According to DFT (r2SCAN), a periodically ordered alloy containing 1 Mg_In per 8 In lattice sites in InP (F4̄3m) (cell formula In₇MgP₈, SG F4̄3m, charge 0, tensile axis [111], other σij = 0) has a distance between the In-P neighbours that the load stretches most (at 12.5% tensile strain) of 2.800 Å, a distance between the In-P neighbours that the load stretches most (at 15% tensile strain) of 2.894 Å, a distance between the In-P neighbours that the load stretches most (at 16.6% tensile strain) of 2.999 Å, a distance between the In-P neighbours that the load stretches most (at 17.5% tensile strain) of 3.056 Å, a distance between the In-P neighbours that the load stretches most (at 18.1% tensile strain) of 3.123 Å and a distance between the In-P neighbours that the load stretches most (at 18.8% tensile strain) of 3.286 Å.